{"formula": "bare Mo(110) versus amorphous Si3N4 with 4.3 F and 4.3 NH per nm²", "case": "initial uptake of MoCl5 after the inhibitor aniline (100 Pa; a full layer wherever it stays), at 10 Pa precursor", "xc": "transition-state theory on r²SCAN+rVV10 (no better than guessing on published processes)", "remark": "this method missed its lab check on sticking probabilities; first steps on ideal surfaces, not a film's selectivity; one patch of a glass that a learned potential made; the limits are for a further step that takes 1 s or no time; the slab has a lower form; this approach missed its lab check on selectivity", "lower limit of log10 of the uptake rate on Mo(110) over that on fluorinated Si3N4 (250 °C)": 0.5, "lower limit of log10 of the uptake rate on Mo(110) over that on fluorinated Si3N4 (400 °C)": -0.5, "lower limit of log10 of the uptake rate on Mo(110) over that on fluorinated Si3N4 (550 °C)": -0.5, "upper limit of log10 of the uptake rate on Mo(110) over that on fluorinated Si3N4 (250 °C)": 3.7, "upper limit of log10 of the uptake rate on Mo(110) over that on fluorinated Si3N4 (400 °C)": 3.8, "upper limit of log10 of the uptake rate on Mo(110) over that on fluorinated Si3N4 (550 °C)": 3.9}
{"formula": "(111) face of iridium with one molybdenum atom incorporated substitutionally in its first atomic layer", "xc": "rev-vdW-DF2", "height of Mo above the clean surface's top atoms [Å]": -0.01, "displacement of Mo from the lattice site [Å]": 0.01, "distance from Mo to the nearest Ir [Å]": 2.64, "Bader charge of Mo [e]": 1.01, "largest displacement of a host atom [Å]": 0.04}
{"formula": "amorphous In-Ga-Zn-O (In:Ga:Zn = 1:1:4)", "case": "O atom (bonded to 2 In and 2 Zn; 3.02 Å from the defect) at interstitial H (charge +1; as a hydroxyl; nearest metals In at 2.5 Å, Zn at 2.5 Å, Zn at 2.5 Å, Zn at 2.7 Å and In at 2.8 Å)", "xc": "DFT (r2SCAN)", "remark": "not checked against measurements; a learned potential made the glass; includes a lasting rearrangement of the glass; without the cell's charged background, about 0.2 eV higher per unit of positive charge; with the core hole its sign may differ", "initial-state O 1s binding-energy shift (relative to its element's mean in the defect-free film) [eV]": -0.18, "initial-state O 1s binding-energy shift (relative to the same atom without the defect) [eV]": -0.11}
{"formula": "Fe3Al2Si4", "sg": "Cmcm", "case": "r²SCAN geometry, a < c < b setting", "xc": "r²SCAN + Boltzmann transport with a constant relaxation time", "remark": "this method missed its lab check on Hall coefficients for a constant mean free path; so anisotropic that a polycrystal's value can lie far from the mean; numerically unsure, as it hardly conducts in one direction", "ordinary weak-field Hall coefficient at 295 K (negative if electron-like) (field along a) [×10⁻¹⁰ m³/C]": 48.2, "ordinary weak-field Hall coefficient at 295 K (negative if electron-like) (field along b) [×10⁻¹⁰ m³/C]": 5.34, "ordinary weak-field Hall coefficient at 295 K (negative if electron-like) (field along c) [×10⁻¹⁰ m³/C]": 5.65, "ordinary weak-field Hall coefficient at 295 K (negative if electron-like) (averaged over directions) [×10⁻¹⁰ m³/C]": 19.7}
{"formula": "hydrogen-passivated silicon (001) surface with 2×1 periodicity", "case": "reaction PH3(g) + H* → PH2* + H2(g) (exchange with a surface group; the two bonds swap partners) at a surface Ge atom next to Si, 2.36 nm² simulation cell", "xc": "HSE06-D3(BJ)//r²SCAN+rVV10", "remark": "not checked against measurements", "adsorption energy before reaction (negative if bound) [eV]": -0.31, "reaction energy (from the separated reactants to the separated products) [eV]": -0.38, "reaction energy (from the separated reactants to the adsorbed products, before desorption) [eV]": -0.43, "desorption energy of the gaseous product [eV]": 0.05}
{"formula": "HfSiO4 (hafnium silicate)", "sg": "I4_1/amd", "case": "H_i, charge 0, spin 1/2, about C2 symmetry, nucleus: Si with 4 O at 1.63 to 1.64 Å, 1.91 Å from the atom with the most spin, mean of 2 alike", "xc": "DD-PBE0 on HSE06 geometries", "remark": "this charge is never the stable one", "net spin on the atom (in its Voronoi cell) [electrons]": 0.001}
{"formula": "CuAl2 (copper dialuminide)", "sg": "I4/mcm", "case": "C trapped at a vacancy of Al, C 4-fold coordinated to Al, vacancy creation included, C from CH4 precursor giving off H2, Al removed to its elemental phase", "xc": "r²SCAN+rVV10 on rescaled r²SCAN geometries", "remark": "not checked against measurements", "solution energy (without zero-point energy) [eV]": 3.56, "solution energy (with zero-point energy from r2SCAN) [eV]": 3.00}
{"formula": "reaction Ti(N(CH3)2)2(NH3)Cl* → Ti(N(CH3)2)2Cl* + NH3* on N/Ti-terminated TiN(100)", "xc": "optB88-vdW//rev-vdW-DF2", "remark": "this method puts whole depositions too far uphill", "reaction energy (each species adsorbed separately) [eV]": 0.03}
{"formula": "the intermediate in the aqueous cleavage of the Si-O bond of Si(OSiH3)3-OH (a cluster model of SiO2) by HO2⁻ (keeping its O-O bond)", "case": "3 further explicit waters, etchant at 1 mol/L, associative path; at this point: adduct", "xc": "B3LYP-D4/C-PCM", "Si-O distance (bond to the leaving group) [Å]": 1.676}
{"formula": "the reactant complex of the gas-phase reaction Ru(chd)(CO)2 + SiH3NHSiH3 → RuH(N(SiH3)2)(chd)(CO)2", "case": "singlet; second reactant: a molecular model of an imide bridge; surface modeled: silicon nitride; chd: 1,3-cyclohexadiene", "xc": "ωB97X-D3(BJ)", "H-N distance (bond that the reaction breaks) [Å]": 1.01, "H-N Mayer bond order (bond that the reaction breaks)": 0.91, "Ru-H distance (bond that the reaction forms) [Å]": 4.38, "Ru-H Mayer bond order (bond that the reaction forms)": 0.00, "Ru-N distance (bond that the reaction forms) [Å]": 3.49, "Ru-N Mayer bond order (bond that the reaction forms)": 0.00}
{"formula": "amorphous In-Ga-Zn-O (In:Ga:Zn = 2:2:1)", "case": "Zn atom (bonded to 4 O; 3.45 Å from the defect) at interstitial H (charge -1; as a hydroxyl; nearest metals Ga at 2.4 Å, In at 2.6 Å, In at 2.7 Å, In at 3.2 Å and In at 3.2 Å)", "xc": "HSE06 on r²SCAN geometries", "remark": "such values missed their lab check; a learned potential made the glass; metals trap two of the electrons, and in HSE06 such forms are almost never as stable as charge +1; includes a lasting rearrangement of the glass", "quadrupole coupling C_Q of ⁶⁷Zn [MHz]": -15.5}
{"formula": "NH2/NH-terminated amorphous Si3N4 (4.3 NH2/nm², 4.3 NH/nm²)", "case": "(dimethylamino)dimethyl(octyl)silane adsorbed, 2.33 nm² periodic slab model", "xc": "transition-state theory on optB88-vdW//r²SCAN+rVV10", "remark": "not checked against measurements; one patch of a glass that a learned potential made; the slab has a lower form", "Arrhenius activation energy of molecular desorption (250 °C) [eV]": 1.23, "log10 of the rate constant of molecular desorption in s⁻¹ (150 °C)": 5.5, "log10 of the rate constant of molecular desorption in s⁻¹ (250 °C)": 8.3, "log10 of the rate constant of molecular desorption in s⁻¹ (350 °C)": 10.2, "log10 of the rate constant of molecular desorption in s⁻¹ (450 °C)": 11.5}
{"formula": "low-density amorphous InGaZnO4 (4.75 g/cm³)", "case": "O atom (bonded to 2 In and 1 Ga; 2.55 Å from the defect) at an O vacancy holding one H (charge +1; as H on metal; the missing O was bonded to 2 In and 1 Ga; nearest metals Ga at 1.7 Å, In at 2.1 Å, Zn at 3.3 Å, In at 3.4 Å and In at 3.6 Å)", "xc": "HSE06 on r²SCAN geometries", "remark": "such values missed their lab check; a learned potential made the glass; includes a lasting rearrangement of the glass", "quadrupole coupling C_Q of ¹⁷O [MHz]": 6.41}
{"formula": "MoP (molybdenum phosphide)", "sg": "P-6m2", "case": "free-standing 0.58 nm diameter [2-1-10] nanowire, wire stoichiometry Mo3P3, 6 atoms in the 1D unit cell", "xc": "DFT (r2SCAN)", "remark": "magnetic here, unlike the bulk, perhaps spuriously; functionals differ widely on its moments; its moments gain little, and may vanish with more k-points; another spin state competes", "largest atomic magnetic moment [μB]": 0.18, "lowest atomic magnetic moment (negative if opposed to the largest) [μB]": -0.03, "net sum of the atomic magnetic moments (per 6-atom cell) [μB]": 0.19}
{"formula": "gas-phase dissociative ionization e⁻ + S(OH)(OEt) → S(OEt) + OH⁺ + 2 e⁻", "xc": "PBE0-D3(BJ)//ωB97X-D3(BJ)", "remark": "not checked against measurements", "thermochemical threshold energy at 0 K [eV]": 15.99}
{"formula": "Σ5 (001) twist grain boundary in rock-salt TaC", "xc": "DFT (r2SCAN)", "shortest C-C distance [Å]": 3.02, "shortest C-Ta distance [Å]": 2.10, "shortest Ta-Ta distance [Å]": 3.03}
{"formula": "HI* + Cl* → HCl* + I* on Ru(0001) predosed to 7.9 Cl per nm²", "case": "periodic surface cell of 1.02 square nanometres", "xc": "rev-vdW-DF2", "remark": "this method missed its lab check on clean surfaces' barriers; the barrier may be too high, as the path starts above the reactants' lowest state; it binds differently on the clean surface", "energy of the transition state less that on the clean surface, both relative to the gas [eV]": 2.79}
{"formula": "an isolated pair of neutral He and Rh atoms", "case": "lowest electronic state found, classical scattering by the repulsive part of the potential, Rh striking He at rest, by laboratory energy", "xc": "scalar-relativistic r²SCAN", "remark": "not checked against measurements", "nuclear stopping cross section (at 2671 eV) [eV Å²]": 290, "nuclear stopping cross section (at 8013 eV) [eV Å²]": 456, "nuclear stopping cross section (at 26710 eV) [eV Å²]": 641, "nuclear stopping cross section (at 80129 eV) [eV Å²]": 687}
{"formula": "the reaction NH3* + Cl* → NH2* + HCl* on Co/Si-terminated CoSi(100)", "xc": "harmonic transition-state theory on optB88-vdW//rev-vdW-DF2", "remark": "the same calculation in rev-vdW-DF2 missed its lab check on barriers", "log10 of the forward rate constant in s⁻¹ (200 °C, per site at unit coverages)": 1.7, "log10 of the forward rate constant in s⁻¹ (300 °C, per site at unit coverages)": 3.5, "log10 of the forward rate constant in s⁻¹ (400 °C, per site at unit coverages)": 4.9, "log10 of the backward rate constant in s⁻¹ (300 °C, per site at unit coverages)": 11.1}
{"formula": "α-Ga2O3", "sg": "R-3c", "case": "In on Ga's site, neutral, 1e20 defects/cm³", "xc": "HSE06 (partly with r²SCAN force constants) + T-matrix and Boltzmann transport", "remark": "the same calculation in r2SCAN missed its lab check", "mean phonon-defect scattering rate (1.5 THz) [ns⁻¹]": 0.29, "mean phonon-defect scattering rate (2 THz) [ns⁻¹]": 1.1, "mean phonon-defect scattering rate (3 THz) [ns⁻¹]": 12, "mean phonon-defect scattering rate (4 THz) [ns⁻¹]": 43, "mean phonon-defect scattering rate (6 THz) [ns⁻¹]": 25, "mean phonon-defect scattering rate (8 THz) [ns⁻¹]": 48}
{"formula": "gaseous Ir(MeCp)", "case": "name: (methylcyclopentadienyl)iridium", "xc": "ωB97M-V//ωB97X-D3(BJ)", "change in the cation's energy on relaxing from the neutral's geometry [eV]": -0.26, "change in the anion's energy on relaxing from the neutral's geometry [eV]": -0.14}
{"formula": "monoclinic hafnia", "sg": "P2_1/c", "case": "N_O-Ti_Hf associate, lowest-energy configuration for each charge state", "xc": "hybrid DFT (HSE06)", "remark": "the supercell may bias an open shell's anisotropy; its two charges lie on unlike sites or axes; not checked against measurements", "transition level above the valence band top at a hydrostatic volume change of -1.5% (+2/-1) [eV]": 1.917, "transition level above the valence band top at a hydrostatic volume change of +1.5% (+2/-1) [eV]": 1.925, "transition level above the valence band top at -2% biaxial strain in the (001) plane (+2/-1) [eV]": 1.984, "transition level above the valence band top at +2% biaxial strain in the (001) plane (+2/-1) [eV]": 1.912, "transition level above the valence band top at -1% strain under uniaxial stress along [100] (+2/-1) [eV]": 1.940, "transition level above the valence band top at +1% strain under uniaxial stress along [100] (+2/-1) [eV]": 1.893}
{"formula": "amorphous In-Ga-Zn-O (In:Ga:Zn = 1:1:2)", "case": "Zn atom (neighbours O at 1.91, 1.94 and 2.04 Å; H at 1.68 Å; nearest metal Zn at 2.72 Å; 1.68 Å from the defect) at an O vacancy holding one H (charge +1; as H on metal; the missing O was bonded to 1 In, 1 Ga and 2 Zn; nearest metals Zn at 2.0 Å, Zn at 2.0 Å, In at 2.2 Å, Ga at 2.5 Å and Zn at 3.4 Å)", "xc": "DFT (r2SCAN)", "remark": "such values missed their lab check; a learned potential made the glass", "quadrupole coupling C_Q of ⁶⁷Zn [MHz]": 19.7, "field-gradient asymmetry η": 0.39}
{"formula": "monoclinic ZrO2 (P21/c) with compensating vacancies on 1.56% of the O sites and 6.25 cat.% Y successively filling adjacent cation planes perpendicular to the b axis of the polar phase", "case": "fully relaxed Zr30Y2O63 supercell", "xc": "r²SCAN+rVV10", "effective coordination number of Y": 6.4, "mean bond length of Y [Å]": 2.245, "effective coordination number of Zr": 6.6, "mean bond length of Zr [Å]": 2.140, "effective coordination number of O": 3.4, "mean bond length of O [Å]": 2.146}